{"compound": "CaRuSn", "space_group": "P4/nmm", "system": "(100) facet, 11.3 Å thin film", "method": "HISS", "density of states within about 0.2 eV of the Fermi energy [states/eV per atom]": 0.308}
{"compound": "Au2Bi2O2SeS", "space_group": "Imma", "method": "PBEsol", "average volume per atom [Å³/atom]": 18.6}
{"compound": "Cs2AgCuBr6", "space_group": "I4/mmm", "method": "SevenNet-l3i5 (machine-learned potential)", "average volume per atom [Å³/atom]": 33.9}
{"compound": "fluorite-type radium difluoride", "system": "(110) facet, 9.0 Å thin film", "method": "PBEsol", "IP [eV]": 6.31}
{"compound": "SrNiSn3", "space_group": "I4mm", "method": "OFR2", "density of states within about 0.4 eV of the Fermi energy [states/eV per atom]": 0.356}
{"compound": "FePtNi2", "space_group": "P4/mmm", "method": "r2SCAN", "density of states within about 0.4 eV of the Fermi energy [states/eV per atom]": 0.606, "spin polarization near EF [%]": -60.37, "largest single-site spin moment (m_max) [Bohr magnetons]": 3.375}
{"compound": "Y7Pt2Se2", "space_group": "Imm2", "method": "PBEsol", "density of states within about 0.4 eV of the Fermi energy [states/eV per atom]": 0.840}
{"compound": "ordered AlAs0.4Sb0.6", "space_group": "R3m", "system": "neutral missing Al atom (site 5 of 5), 40 atoms/cell", "method": "LDA", "largest single-site spin moment (m_max) [Bohr magnetons]": 0.516}